PBEsol on HSE06 geometries gives interstitial H (charge +1; 2.3 Å into the Al0.25Ga0.75N from the interface at the N face (000-1) of GaN; nearest its centre are H at 0.0 Å, N at 1.0 Å and Ga at 1.9 Å) in a stack of pseudomorphic Al0.25Ga0.75N on GaN(0001) (remark: atoms' shifts narrowly missed their lab check; one small model of the interface; the alloy is an ordered stand-in) a defect-induced initial-state ΔEB(N 1s) for one atom at a distance of 1.0 Å from the defect center of 0.74 eV, a defect-induced initial-state ΔEB(Ga 2p) for one atom at a distance of 1.9 Å from the defect center of 1.17 eV, a defect-induced initial-state ΔEB(Al 2p) for one atom at a distance of 2.3 Å from the defect center of 0.32 eV, a mean initial-state Ga 2p core-electron binding energy shift (ΔCEBE) induced by the defect on 2 atoms lying 2.4 Å from its centre of 0.36 eV, a defect-induced initial-state ΔEB(N 1s) for one atom at a distance of 2.6 Å from the defect center of 0.60 eV and a mean initial-state N 1s core-electron binding energy shift (ΔCEBE) induced by the defect on 2 atoms lying 2.7 Å from its centre of 0.59 eV.